Simulation summary

## trigonal NbWS₃Se (P3m1)
r²SCAN+D3(BJ)+SOC results
density of states N(E) averaged over approximately EF ± 0.4 eV: 0.373 states/eV per atom

## trigonal ReW₃Se₇Te (P3m1)
PBEsol+SOC results
density of states N(E) averaged over approximately EF ± 0.4 eV: 0.205 states/eV per atom

## trigonal Ba₃Au₂Zn₂P₄ (P-3m1), -1% biaxial strain in the (0001) plane
HSE06 results
density of states N(E) averaged over approximately EF ± 0.4 eV: 0.104 states/eV per atom

## hexagonal W₂MoCrN₄ (P-6)
BEEF-vdW results
density of states N(E) averaged over approximately EF ± 0.4 eV: 0.530 states/eV per atom
spin polarisation in the vicinity of the Fermi level: 26.80 %
maximum local spin moment: 1.181 Bohr magnetons

## monoclinic BaGd₂Se₃ (C2/m), -0.8% biaxial strain in the (100) plane
HSE06 results
density of states N(E) averaged over approximately EF ± 0.4 eV: 0.318 states/eV per atom
maximum local spin moment: 7.183 Bohr magnetons
E_strained − E_unstrained: 0.838 meV/atom
mean in-plane stress (negative in compression): -0.597 GPa

## hexagonal Pd₇Ge₃Si (P-6m2)
r²SCAN results
density of states N(E) averaged over approximately EF ± 0.4 eV: 0.388 states/eV per atom

## hexagonal Zr₄CdC₃ (P6₃/mmc)
r²SCAN results
density of states N(E) averaged over approximately EF ± 0.4 eV: 0.346 states/eV per atom

## monoclinic Mn₄CoIr₇ (C2), on the lattice of Ru4CoIr7
r²SCAN results
density of states N(E) averaged over approximately EF ± 0.4 eV: 0.983 states/eV per atom
spin polarisation in the vicinity of the Fermi level: -4.24 %
maximum local spin moment: 3.419 Bohr magnetons